compound; case; theory; remark; bulk energy difference ΔE, parent phase minus monoclinic (P21/c) phase [meV per cation]
freestanding (001)-oriented ZrO₂ thin film 2 cation layers thick, cut from the ferroelectric orthorhombic Pca2_1 phase; polar axis [001], (1×2) surface cell of 53 Å², 1 O²⁻ per cell transferred from the P− to the P+ surface, signs refer to the as-cut polarization; PBEsol on r2SCAN+rVV10 geometries; not checked against measurements; 52.3